- SiFCH3* fragmentation step giving CH3* + SiF* on an Ru(0001) slab: harmonic transition-state theory on rev-vdW-DF2 (remark: this method missed its lab check on barriers) log₁₀ of the forward rate constant kf (s⁻¹) at 200 °C 9.7, log₁₀ of the forward rate constant kf (s⁻¹) at 300 °C 10.1, log₁₀ of the forward rate constant kf (s⁻¹) at 400 °C 10.4, base-10 logarithm of the per-site reverse rate constant in s⁻¹ at 300 °C and unit coverages 6.2